Simulation summary

compound, case, method, remark, result
an extra Li atom in amorphous Ta4N5, "relaxed from the largest voids, mean over sites", RPBE on r2SCAN geometries, the same calculation in r2SCAN missed its lab check; a learned potential made the glass; the glass settled further at some sites; single hops understate the barrier to diffusion, barrier of the easiest single hop 1.01 eV; solution energy at the easiest hop's saddle (against bulk Li) 0.23 eV
Mg interstitial in a-TaN, "relaxed from the largest voids, site-averaged", PBEsol on r2SCAN geometries, the same calculation in r2SCAN missed its lab check; a learned potential made the glass; the glass settled further at some sites; some hops end in hardly any well; single hops understate the barrier to diffusion, barrier of the easiest single hop 1.84 eV; solution energy at the easiest hop's saddle (against bulk Mg) 1.90 eV
Al interstitial in a-Ni50Zr50, "relaxed from the largest voids, site-averaged", PBEsol on r2SCAN geometries, the same calculation in r2SCAN missed its lab check; a learned potential made the glass; single hops understate the barrier to diffusion, barrier of the easiest single hop 1.02 eV
Rh interstitial in a-W36Si14N50, "relaxed from the largest voids, site-averaged", r2SCAN, this method missed its lab check; a learned potential made the glass; the glass settled further at some sites; single hops understate the barrier to diffusion, barrier of the easiest single hop 1.02 eV; solution energy at the easiest hop's saddle (against bulk Rh) 1.46 eV
Ir interstitial in a-WSi2, "relaxed from the largest voids, site-averaged", r2SCAN, this method missed its lab check; a learned potential made the glass; other atoms move most in some hops; some hops don't start from their lowest state; single hops understate the barrier to diffusion, barrier of the easiest single hop 1.47 eV; solution energy at the easiest hop's saddle (against bulk Ir) -0.13 eV
Ag interstitial in a-Hf41Si11N48, "relaxed from the largest voids, site-averaged", r2SCAN, this method missed its lab check; a learned potential made the glass; single hops understate the barrier to diffusion, barrier of the easiest single hop 1.26 eV; solution energy at the easiest hop's saddle (against bulk Ag) 2.34 eV
P interstitial in a-WN, "relaxed from the largest voids, site-averaged", PBEsol on r2SCAN geometries, the same calculation in r2SCAN missed its lab check; a learned potential made the glass; the glass settled further at some sites; some hops don't start from their lowest state; other atoms move most in some hops; single hops understate the barrier to diffusion, barrier of the easiest single hop 1.41 eV; solution energy at the easiest hop's saddle (against bulk P) 1.75 eV
an extra Al atom in amorphous Ta75Si25, "relaxed from the largest voids, mean over sites", r2SCAN, this method missed its lab check; a learned potential made the glass; single hops understate the barrier to diffusion, barrier of the easiest single hop 0.84 eV; solution energy at the easiest hop's saddle (against bulk Al) 1.81 eV
Ta interstitial in a-Ta50C25N25, "relaxed from the largest voids, site-averaged", r2SCAN, this method missed its lab check; a learned potential made the glass; a lower path may be missing; the glass settled further at some sites; other atoms move most in some hops; single hops understate the barrier to diffusion, barrier of the easiest single hop 2.64 eV; solution energy at the easiest hop's saddle (against bulk Ta) 2.42 eV
Ag interstitial in a-W4N, "relaxed from the largest voids, site-averaged", r2SCAN, this method missed its lab check; a learned potential made the glass; the glass settled further at some sites; single hops understate the barrier to diffusion, barrier of the easiest single hop 2.47 eV; solution energy at the easiest hop's saddle (against bulk Ag) 4.36 eV
Ir interstitial in a-Ru70Ta30, "relaxed from the largest voids, site-averaged", RPBE on r2SCAN geometries, the same calculation in r2SCAN missed its lab check; a learned potential made the glass; single hops understate the barrier to diffusion, barrier of the easiest single hop 1.82 eV
Ru interstitial in a-ZrB2, "relaxed from the largest voids, site-averaged", r2SCAN, this method missed its lab check; a learned potential made the glass; some hops end in hardly any well; single hops understate the barrier to diffusion, barrier of the easiest single hop 1.87 eV; solution energy at the easiest hop's saddle (against bulk Ru) 1.60 eV
La interstitial in a-Ru50Ta50, "relaxed from the largest voids, site-averaged", r2SCAN, this method missed its lab check; a learned potential made the glass; other atoms move most in some hops; single hops understate the barrier to diffusion, barrier of the easiest single hop 1.87 eV
Ir interstitial in a-Pd80Si20, "relaxed from the largest voids, site-averaged", r2SCAN, this method missed its lab check; a learned potential made the glass; some hops end in hardly any well; single hops understate the barrier to diffusion, barrier of the easiest single hop 1.08 eV
W interstitial in a-W2N, "relaxed from the largest voids, site-averaged", r2SCAN, this method missed its lab check; a learned potential made the glass; the glass settled further at some sites; single hops understate the barrier to diffusion, barrier of the easiest single hop 1.68 eV; solution energy at the easiest hop's saddle (against bulk W) 2.26 eV
Rh interstitial in a-Ru70Ta30, "relaxed from the largest voids, site-averaged", RPBE on r2SCAN geometries, the same calculation in r2SCAN missed its lab check; a learned potential made the glass; other atoms move most in some hops; single hops understate the barrier to diffusion, barrier of the easiest single hop 1.68 eV
Na interstitial in a-Ta36Si14N50, "relaxed from the largest voids, site-averaged", PBEsol on r2SCAN geometries, the same calculation in r2SCAN missed its lab check; a learned potential made the glass; the glass settled further at some sites; other atoms move most in some hops; single hops understate the barrier to diffusion, barrier of the easiest single hop 2.26 eV; solution energy at the easiest hop's saddle (against bulk Na) 2.01 eV
Ta interstitial in a-Ta2N, "relaxed from the largest voids, site-averaged", r2SCAN, this method missed its lab check; a learned potential made the glass; other atoms move most in some hops; the glass settled further at some sites; some hops don't start from their lowest state; single hops understate the barrier to diffusion, barrier of the easiest single hop 2.01 eV; solution energy at the easiest hop's saddle (against bulk Ta) 2.11 eV
Al interstitial in a-Cu50Zr50, "relaxed from the largest voids, site-averaged", r2SCAN, this method missed its lab check; a learned potential made the glass; other atoms move most in some hops; single hops understate the barrier to diffusion, barrier of the easiest single hop 0.76 eV
Rh interstitial in a-Ti42C17N41, "relaxed from the largest voids, site-averaged", PBEsol on r2SCAN geometries, the same calculation in r2SCAN missed its lab check; a learned potential made the glass; single hops understate the barrier to diffusion, barrier of the easiest single hop 1.14 eV; solution energy at the easiest hop's saddle (against bulk Rh) 1.14 eV
an extra Cu atom in amorphous MoN, "relaxed from the largest voids, mean over sites", PBEsol on r2SCAN geometries, the same calculation in r2SCAN missed its lab check; a learned potential made the glass; some hops end in hardly any well; single hops understate the barrier to diffusion, barrier of the easiest single hop 0.93 eV; solution energy at the easiest hop's saddle (against bulk Cu) 1.64 eV
an extra Pd atom in amorphous Ta50Si20N30, "relaxed from the largest voids, mean over sites", RPBE on r2SCAN geometries, the same calculation in r2SCAN missed its lab check; a learned potential made the glass; the glass settled further at some sites; single hops understate the barrier to diffusion, barrier of the easiest single hop 1.43 eV; solution energy at the easiest hop's saddle (against bulk Pd) 1.25 eV
Rh interstitial in a-Ti37Al27C36, "relaxed from the largest voids, site-averaged", RPBE on r2SCAN geometries, the same calculation in r2SCAN missed its lab check; a learned potential made the glass; other atoms move most in some hops; some hops don't start from their lowest state; single hops understate the barrier to diffusion, barrier of the easiest single hop 0.70 eV; solution energy at the easiest hop's saddle (against bulk Rh) -0.61 eV
Ta interstitial in a-Ti42C17N41, "relaxed from the largest voids, site-averaged", PBEsol on r2SCAN geometries, the same calculation in r2SCAN missed its lab check; a learned potential made the glass; some hops don't start from their lowest state; single hops understate the barrier to diffusion, barrier of the easiest single hop 1.09 eV; solution energy at the easiest hop's saddle (against bulk Ta) 0.26 eV